Computed values

Dy2Ho2Ir3 in I2_13 / DFT-r2SCAN (remark: 4f levels left out) / theoretical band gap: 0.00 eV
TlTaO3 in C2/m / DFT-HSE06 / theoretical band gap: 3.79 eV
rock salt magnesia / DD-RSH-CAM / theoretical band gap: 8.57 eV [lab value: band gap = 7.8 eV (direct)]
Ba2ZrSe2S2 in I4/mmm / DFT-HSE06 / theoretical band gap: 1.15 eV